compound	symmetry	functional	formation energy per atom [eV/atom]
Cd3PbTe4	Pmm2	r²SCAN	-0.47
MgLu2TiO6	R-3	HSE06	-3.36